Calculated properties

Cr2Mn3Al (P4/mmm, no. 123), (110) slab, 4.0 Å thick layer by DFT-PBEsol (remark: doubtful) → density of states within about 0.2 eV of the Fermi energy 0.726 states/eV per atom, spin polarization around the Fermi energy -15.77 %, largest single-site spin moment (m_max) 2.452 μB
FePtNi, (100)-oriented film, thickness: approx. 8 Å, indexing: ordered cell, substitution: Pd for outermost Fe by DFT (r2SCAN) → density of states within about 0.2 eV of the Fermi energy 0.712 states/eV per atom, spin polarization around the Fermi energy -59.16 %, largest single-site spin moment (m_max) 3.246 μB
NbFe4Pt5 (P4/mmm, no. 123), (101) slab, 10.8 Å thick layer by hybrid DFT (HSE06) → density of states within about 0.2 eV of the Fermi energy 0.351 states/eV per atom, spin polarization around the Fermi energy -14.86 %, largest single-site spin moment (m_max) 3.664 μB
Zr2In (P63/mmc, no. 194), (10-10) slab, 8.7 Å thick layer by r²SCAN+rVV10+SOC → density of states within about 0.2 eV of the Fermi energy 1.414 states/eV per atom
SnMoSe3Te (Pm), sheet, 1 layer by DFT (LDA) → density of states within about 0.2 eV of the Fermi energy 0.429 states/eV per atom
MgAg3In3 (R-3, no. 148), (0001) slab, 11.1 Å thick layer by DFT (r2SCAN) (remark: doubtful) → density of states within about 0.2 eV of the Fermi energy 0.352 states/eV per atom
Ni2SnSb, (010) film, about 10 Å thick (on the ordered crystal's own axes), with Ge for the outermost Sn by HISS → density of states within about 0.2 eV of the Fermi energy 0.351 states/eV per atom
NbMoSi (P-62m), (10-10) surface, 17.9 Å film by DFT (r2SCAN) → density of states within about 0.2 eV of the Fermi energy 0.481 states/eV per atom
Nb2Co2In (P4/mbm, no. 127), (100) slab, 7.0 Å thick layer by DFT (LDA) → density of states within about 0.2 eV of the Fermi energy 0.999 states/eV per atom
Mg2Y3Ag (P4/mmm, no. 123), (110) slab, 10.4 Å thick layer by BLYP → density of states within about 0.2 eV of the Fermi energy 1.194 states/eV per atom
ZrNb2Mo2, (001)-oriented film, around 9 Å in thickness, indices relative to the ordered structure's axes by DFT (r2SCAN) → density of states within about 0.2 eV of the Fermi energy 1.095 states/eV per atom
Zr4ZnIn (C2/m, no. 12) by DFT-PBEsol → density of states within about 0.2 eV of the Fermi energy 0.913 states/eV per atom, G_VRH 42.59 GPa, VRH-averaged elastic modulus E 112.3 GPa, Poisson's ratio (Hill) 0.318, vL (polycrystal) 4.668 km s⁻¹, shear sound speed (polycrystalline) 2.412 km s⁻¹
AuAg4Sn, (010)-oriented film, thickness: approx. 9 Å, indexing: ordered cell, substitution: Ga for outermost Sn by hybrid DFT (HSE06) (remark: doubtful) → density of states within about 0.2 eV of the Fermi energy 0.319 states/eV per atom
V5Ir (Cmmm) by DFT-PBEsol → density of states within about 0.2 eV of the Fermi energy 0.772 states/eV per atom
BaZn2Sb2 (P4/nmm, no. 129) by DFT-PBEsol (remark: doubtful) → density of states within about 0.2 eV of the Fermi energy 0.353 states/eV per atom
TiV5W6 (Immm), (001) surface, 19.5 Å film by hybrid DFT (HSE06) → density of states within about 0.2 eV of the Fermi energy 0.798 states/eV per atom
Zr5RuFe4 (P4/mmm), (101) surface, 6.2 Å film by hybrid DFT (HSE06) → density of states within about 0.2 eV of the Fermi energy 0.400 states/eV per atom, spin polarization around the Fermi energy 11.06 %, largest single-site spin moment (m_max) 3.126 μB
Co2PdNi4 (R-3m, no. 166), (11-20) slab, 5.0 Å thick layer by DFT-PBEsol → density of states within about 0.2 eV of the Fermi energy 1.554 states/eV per atom, spin polarization around the Fermi energy -79.10 %, largest single-site spin moment (m_max) 1.981 μB
YScAgCu (F-43m), (110) surface, 9.7 Å film by hybrid DFT (HSE06) → density of states within about 0.2 eV of the Fermi energy 0.670 states/eV per atom
Mo2SiGe3 (Cm) by DFT-PBEsol → density of states within about 0.2 eV of the Fermi energy 0.176 states/eV per atom, G_VRH 156.1 GPa, VRH-averaged elastic modulus E 367.1 GPa, Poisson's ratio (Hill) 0.176, vL (polycrystal) 6.877 km s⁻¹, shear sound speed (polycrystalline) 4.312 km s⁻¹
Tc2P3 (C2/m, no. 12) by hybrid DFT (HSE06) → density of states within about 0.2 eV of the Fermi energy 0.179 states/eV per atom
Hf4AlC2Se (P-6m2, no. 187) by r²SCAN+SOC → density of states within about 0.2 eV of the Fermi energy 0.185 states/eV per atom
Au3InSb2 (I4/mmm), (100) surface, 7.9 Å film by r²SCAN+D3(BJ) (remark: doubtful) → density of states within about 0.2 eV of the Fermi energy 0.541 states/eV per atom
WPd8 (I4/mmm, no. 139), (110) slab, 17.4 Å thick layer by DFT-PBEsol → density of states within about 0.2 eV of the Fermi energy 0.795 states/eV per atom
Tl6SePo2 (C2/m, no. 12), (100) slab, 8.9 Å thick layer by hybrid DFT (HSE06) → density of states within about 0.2 eV of the Fermi energy 0.052 states/eV per atom
SrNiIn4 (Cmcm, no. 63), (110) slab, 8.6 Å thick layer by DFT-PBEsol → density of states within about 0.2 eV of the Fermi energy 0.645 states/eV per atom
Cr2CoB2 (P4/mbm, no. 127), (101) slab, 6.5 Å thick layer by r²SCAN+rVV10 → density of states within about 0.2 eV of the Fermi energy 0.573 states/eV per atom, spin polarization around the Fermi energy 39.68 %, largest single-site spin moment (m_max) 3.109 μB
Ir5InGa4 (P4/mmm) by DFT-PBEsol → density of states within about 0.2 eV of the Fermi energy 0.279 states/eV per atom
Zr4Al (I4/m) by DFT-PBEsol → density of states within about 0.2 eV of the Fermi energy 1.234 states/eV per atom, G_VRH 38.58 GPa, VRH-averaged elastic modulus E 102.6 GPa, elastic modulus C11 137.9 GPa, elastic modulus C12 84.16 GPa, elastic modulus C13 84.57 GPa
Y4IrAg3 (P4/mmm, no. 123), (110) slab, 9.9 Å thick layer by DFT-PBEsol → density of states within about 0.2 eV of the Fermi energy 0.770 states/eV per atom
OsAl, (110) film, about 11 Å thick, with Ru for the outermost Os by DFT (r2SCAN) → density of states within about 0.2 eV of the Fermi energy 0.842 states/eV per atom
PtPdTeSe3 (Pc), (010) surface, 12.0 Å film by DFT (r2SCAN) → density of states within about 0.2 eV of the Fermi energy 0.288 states/eV per atom